First-principles data

We ran HSE06 on a two-dimensional structure of SnPtS₄ and found that its calculated energy gap is 2.2 eV.
We ran PBE+D3 on SnSiC₂ (No. 115) (under biaxial strain of +3% in the (110) plane) (remark: doubtful) and found that its calculated energy gap is 0.7 eV.
When Zr₂GeSiO₈ (No. 5) is calculated with PBE, the calculated energy gap is 4.7 eV.
We ran PBE+D4 on InAlO₃ (No. 155) (under biaxial strain of -4.5% in the (0001) plane, other dimensions fixed) and found that its calculated energy gap is 3.3 eV.
When tetragonal PbTiO3 (P4mm) (-2.4% biaxial strain in the (100) plane) is calculated with revPBE, the calculated energy gap is 2.0 eV.
When Zn₂SeTe (No. 156) (under biaxial strain of +3% in the (0001) plane) is calculated with HSE06@PBE, the calculated energy gap is 1.3 eV. Experiment gives unstrained ZnSe0.5Te0.5 (alloy, F-43m) a band gap of 2.3 eV.
We ran PBEsol on Zn₄Te₃S (No. 8) ([010] axis strained uniaxially by +1%) and found that its calculated energy gap is 0.6 eV.
When PdAuBi8 (C222) is calculated with PBEsol, the calculated energy gap is 0.0 eV.